{"compound": "bare Co(0001)", "system": "surface Co atom (bonded to 9 Co, and to Si of the adsorbate; 0.1 Å below the adsorbate-free surface's top heavy atom) beside reacted Si2Cl6 (split into Cl3Si2 (on Co) and 3 × Cl (on Co)), coverage 1.19 per nm²", "method": "r2SCAN on r2SCAN+rVV10 geometries", "remark": "other products may be lower", "Bader charge of Co (ground state) [e]": -0.27, "Bader charge of Co (with the core hole, counting its charge) [e]": -0.30, "local spin moment of Co (ground state) [μB]": 1.47, "local spin moment of Co (with the core hole) [μB]": 0.27}
{"compound": "Pb2ZrTiO6 (lead zirconate titanate 50/50)", "space_group": "R3m", "system": "Mo_Ti", "method": "hybrid DFT (HSE06)", "remark": "a further charge may be stable", "highest stable charge [e]": 2}
{"compound": "germanium-I", "system": "Co_Ge, net spin 1 μB at charge 0 and 2 μB at charge -1", "method": "DD-r2SCAN", "remark": "may be a broken-symmetry spin state; depends on the cell's size; such values missed their lab check", "vertical emission energy if radiative (electron capture at charge 0) [eV]": 0.49, "vertical photoionization energy (electron release from charge -1) [eV]": 0.55, "vertical emission energy if radiative (hole capture at charge -1) [eV]": 0.16, "vertical photoionization energy (hole release from charge 0) [eV]": 0.22}
{"compound": "wurtzite GaN doped with 4.17% Gd on the cation sites", "system": "stress-free, one quasi-random Ga46Gd2N48 cell", "method": "r2SCAN+rVV10", "density [g/cm³]": 6.273, "effective polar phonon frequency (perpendicular to c) [cm-1]": 544, "effective polar phonon frequency (along c) [cm-1]": 518}
{"compound": "amorphous In-Ga-Zn-O (In:Ga:Zn = 3:1:2)", "system": "36 In atoms, defect-free, quenched sample 1", "method": "LAK on r2SCAN geometries", "remark": "such values missed their lab check, which had only other elements; a learned potential made the glass", "mean size of the quadrupole coupling C_Q of ¹¹⁵In (over all) [MHz]": 213, "mean size of the quadrupole coupling C_Q of ¹¹⁵In (over the 19 bonded to 5 O) [MHz]": 222, "mean size of the quadrupole coupling C_Q of ¹¹⁵In (over the 15 bonded to 6 O) [MHz]": 194}
{"compound": "O2 molecule at an interstitial site in amorphous InGaZnO with an In:Ga:Zn ratio of 1:2:1", "system": "charge 0, as a triplet O2 molecule, with O bonded to no metal, and O bonded to no metal", "method": "DFT (r2SCAN)", "remark": "a learned potential made the glass", "O-O bond length [Å]": 1.206, "highest harmonic wavenumber of the defect's atoms, with the host held [cm-1]": 1576, "mean Bader charge of that O [e]": -0.04}
{"compound": "reaction Ti(CH3CH(CH3)O)4* → Ti(CH3CH(CH3)O)3* + CH3CH(CH3)O* on Si-terminated C49-TiSi2(021) (axes a < c < b)", "method": "r2SCAN+rVV10//rev-vdW-DF2", "remark": "this method puts whole depositions too far uphill", "reaction energy (each species adsorbed separately) [eV]": -0.82}
{"compound": "free-standing InSe monolayer with I at the Se site", "method": "r2SCAN+rVV10", "remark": "depends on the cell's size; such values missed their lab check", "transition level above valence band (0/-1) [eV]": 1.70, "transition level below conduction band (0/-1) [eV]": 0.37, "transition level relative to the vacuum level (0/-1) [eV]": -4.57}
{"compound": "clean copper (111) surface", "system": "HfCl4 adsorbed on a full inhibitor layer of butyl(dimethylamino)dimethylsilane (bound by SiMe2(nBu)(NMe2) → SiC8H20N* + ½ H2; 1.3 per nm²), less one molecule per cell,, 1.48 nm² cell", "method": "transition-state theory on r2SCAN+rVV10", "remark": "not checked against measurements; with estimated vibrations", "Arrhenius activation energy of molecular desorption (250 °C) [eV]": 1.48, "log10 of the prefactor of molecular desorption in s⁻¹ (250 °C)": 16.8, "log10 of the rate constant of molecular desorption in s⁻¹ (150 °C)": -0.8, "log10 of the rate constant of molecular desorption in s⁻¹ (250 °C)": 2.6, "log10 of the rate constant of molecular desorption in s⁻¹ (350 °C)": 4.9}
{"compound": "third transition state in the aqueous cleavage of the Si-O bond of SiF3-OGe(OH)3 (a cluster model of SiGe's oxide) by HF2⁻", "system": "3 further explicit waters, etchant at 1 mol/L, associative path; at this point: Si-O breaks", "method": "ωB97M-V/SMD//B3LYP-D4", "Si-O Wiberg bond order (bond to the leaving group)": 0.04, "intrinsic atomic orbital charge on the central Si [e]": 2.08, "intrinsic atomic orbital charge on the leaving O [e]": -0.88}
{"compound": "Ag at the (11-21)[1-100] symmetric tilt grain boundary in hcp Ru", "system": "one solute atom per 0.84 nm²", "method": "RPBE", "remark": "the same calculation in r2SCAN missed its lab check", "segregation energy from a substitutional site in bulk Ru (negative if bound) (most stable site) [eV]": -0.46}
{"compound": "β-gallia", "space_group": "C2/m", "system": "Mn_Ga, on the Ga site with 6 O neighbours at a mean 2.00 Å, net spin 3 μB at charge +1 and 4 μB at charge 0", "method": "DD-r2SCAN", "remark": "such barriers missed their lab check, and real ones can be far lower", "Marcus capture barrier (electron capture at charge +1) [eV]": 0.53}